- Zr<sub>3</sub>AlC in Cmcm, No. 63, substitutional sodium on the zirconium site (15-fold site), substituted fraction x = 1/18: PBEsol near-Fermi-level density of states (DOS, window half-width ≈ 0.4 eV) 0.683 states/eV per atom
- LaCuO<sub>3</sub> in R-3c, No. 167, substitutional arsenic on the copper site, 25% As substitution: HSE03 near-Fermi-level density of states (DOS, window half-width ≈ 0.4 eV) 0.200 states/eV per atom
- WTiC<sub>2</sub> in P31m, No. 157, substitutional niobium on the titanium site (3-fold site), substituted fraction x = 1/9: HSE06 near-Fermi-level density of states (DOS, window half-width ≈ 0.4 eV) 0.293 states/eV per atom
- Ir3Pt in I4/mmm, Cu substituting for Pt, 1 in 8: PBEsol near-Fermi-level density of states (DOS, window half-width ≈ 0.4 eV) 1.079 states/eV per atom